| Crystal | Space group | Case | Method | Remark | Result |
|---|---|---|---|---|---|
| Sn5Ge3 | Cm | Cm order with 75% unlike pairs | WC+SOC | - | D(E) averaged from about 0.2 eV below to about 0.2 eV above EF 0.074 states/eV per atom |
| zinc blende GaSb | F-43m, no. 216 | - | PBEsol | - | cell volume per atom 28.6 Å³ per atom |
| Pr3Mn2Sb3O14 | R-3m | - | PBE+U | - | enthalpy of formation -2.69 eV/atom |
| BaEuSi4 | P-3m1 | - | PET-OMat-S (machine-learned potential) | - | bulk modulus K 55 GPa |
| VSe₂ | - | 2D slab | LDA | doubtful | net magnetization 0.09 Bohr magnetons per atom |
| CeAg₂As₂ | P-3m1, no. 164 | -1.5% (10-10) biaxial strain | PET-OMat-S+D3(BJ) (machine-learned potential) | - | cell volume per atom 20.9 Å³ per atom |
| HgCdBr₄ | P-4m2, no. 115 | +2% equibiaxial strain in (001), other strain components zero | r2SCAN | - | computed energy gap 2.17 eV |
| MoW₃S₈ | P-6m2, no. 187 | +2.4% (0001) biaxial strain | GFN1-xTB (tight binding) | - | cell volume per atom 17.8 Å³ per atom |
| W₂Se₃S | - | 2D slab, isotropic in-plane strain of +2.4% | r2SCAN | - | directional harmonic mean hole mass ⟨1/mh*⟩⁻¹ 1.806 m0; elastic strain energy 17.16 meV/atom; mean in-plane stress (σxx + σyy)/2 (negative in compression) 3.593 N/m |
| Al5P3As2 | R3m | +2% uniaxial strain along [0001] | GFN1-xTB (tight binding) | - | cell volume per atom 21.7 Å³ per atom |
| HgSr₂B₂O₆ | R-3m, no. 166 | -3% (0001) biaxial strain | PBE | - | cell volume per atom 13.1 Å³ per atom |
| WZrN₂ | P-6, no. 174 | -1.5% (10-10) biaxial strain | PBE | - | cell volume per atom 11.7 Å³ per atom |
| Ti₂W₂Si₃Ge | Pmm2, no. 25 | - | BLYP | - | D(E) averaged from about 0.2 eV below to about 0.2 eV above EF 0.485 states/eV per atom |
| Ba₃O₂Se | P-3m1, no. 164 | - | SevenNet-0 (machine-learned potential) | - | cell volume per atom 26.4 Å³ per atom |
| AlGaN₂ | R3m, no. 160 | - | PBEsol | doubtful: it includes the strain energy of another functional's geometry | ΔE vs. P-4m2 order 3.467 meV/atom |
| Ni2HgGe | Fm-3m | - | MACE-MPA-0 (machine-learned potential) | doubtful: the cell is unstable against strain in DFT | C11 122.9 GPa; C12 119.8 GPa; C44 -69.78 GPa |